Computed values

(100) orthorhombic ordered Ge0.5Si0.5O2 surface (Cmmm), 12.1 Å thick by HSE06@PBE → ionization energy 9.44 eV
rhombohedral Sc5N4P (R-3m), neutral Sc vacancy defect (site 2 of 3), 30-atom host supercell by GGA-PBE → density of states within about 0.4 eV of the Fermi level 0.099 states/eV per atom
(11-20) rhombohedral ordered Ga0.5Al0.5Sb surface (R3m), 6.6 Å thick by GGA-PBE → mean distance to the nearest neighbour 2.688 Å, distance between the film's outermost nuclei 4.926 Å, shortest distance between two atoms 2.676 Å
(100) tetragonal MgScSe2I surface (I-4m2), 6.4 Å thick by GGA-PBEsol → calculated smallest direct gap 0.197 eV
(111) bcc tantalum surface, 7.6 Å thick by PET-OMat-S (machine-learned potential) → surface energy 2.54 J/m2; vs experiment: Ta (Im-3m): mean surface energy 2.5 J/m² (at the melting point)
CaF2-type platinum dialuminide, neutral Al vacancy defect, Pt-rich limit, 24-atom supercell by r²SCAN → defect formation energy 1.13 eV
(100) tetragonal ordered Ga0.5Al0.5N surface (P-4m2), 14.1 Å thick by GGA-PBEsol → surface energy 2.17 J/m2
SnSiGe2O8 (C2) by MACE-MPA-0 (machine-learned potential) → volume 16.9 Å³/atom
cubic Zr4Co4BiSb3 (P-43m) by GGA-PBEsol → hole mass (harmonic mean over directions) 1.336 m_e, energy of mixing from ZrCoBi and ZrCoSb in the F-43m structure 2.544 meV/atom
ZrTaC2 (R-3m), (11-20) surface, 6.4 Å film by GGA-PBEsol → work function 3.75 eV
monoclinic NiFe (C2/m) by GGA-PBEsol → shortest distance between two atoms 2.425 Å
orthorhombic Li3AgPd2H4 (Amm2) by GGA-PBE (remark: doubtful: it relaxed to a cell whose proportions differ from the given one's by over 8%) → longitudinal speed of sound in a polycrystal 4.019 km/s, transverse speed of sound in a polycrystal 2.146 km/s, elastic Debye temperature 326.2 K
(001) rock salt vanadium carbide surface, 6.3 Å thick by GGA-PBE → mean distance to the nearest neighbour 2.014 Å, distance between the film's outermost nuclei 4.270 Å, shortest distance between two atoms 1.944 Å
TiTaRu2 (P4/mmm) by PET-OMat-S (machine-learned potential) → volume 15.3 Å³/atom
monoclinic Sb3GaSeS3Te2 (Cm) by r2SCAN+D3(BJ) → lattice constant a 18.82 Å, lattice constant b 3.944 Å, lattice constant c 7.256 Å, density 5.370 g/cm³, mean distance to the nearest neighbour 2.624 Å, β of the conventional cell 96.38 °
monoclinic Mg2MnB6 (C2/m) by PET-OMat-S (machine-learned potential) → volume 8.8 Å³/atom
rhombohedral Al6O (R-3m), N substituting for O, 1/4 substitution by r²SCAN → substitution energy 3.47 eV
(010) orthorhombic ordered Mg0.25Cd0.75O surface (Amm2), 8.7 Å thick by optB88-vdW (remark: doubtful: the cells may differ in a second way, such as a distortion that only some of them made, so their differences needn't come from the stated change) → ionization energy 5.58 eV
kawazulite (Bi2SeTe2), two-dimensional crystal, 1L nanosheet by PBE+D3(BJ) → ionization energy 5.39 eV
AlB2N3 (Cm), (010) surface, 4.0 Å film by HSE06@PBE → calculated band gap 2.35 eV
rhombohedral indium(III) telluride (R-3m) by PBE+D3(BJ) → lattice constant a 4.283 Å, lattice constant c 28.16 Å, density 6.821 g/cm³, mean distance to the nearest neighbour 2.950 Å, mean spacing of the layers 9.385 Å; vs experiment: a = 4.27, c = 29.65 Å (tetradymite type, high-pressure phase); In2Te3 (β, sphalerite, F-43m): density 5.73 g/cm³
GeBiSbSe4, As substituting for Se (next to 3 Bi and 3 Sb) in a sheet, 1 in 16 by GGA-PBEsol (remark: doubtful: the moment doesn't fit the electron count, so bands are partly filled on this k-mesh) → calculated gap between filled and empty levels 0.000 eV
hexagonal SbNbS4 (P-6m2), W substituting for Nb, x_W = 25% by vdW-DF (remark: doubtful) → density of states within about 0.4 eV of the Fermi level 0.486 states/eV per atom
(11-20) rhombohedral HfTaC2 surface (R-3m), 9.7 Å thick by r2SCAN+SOC (remark: doubtful: it includes the strain energy of another functional's geometry) → surface energy 3.69 J/m2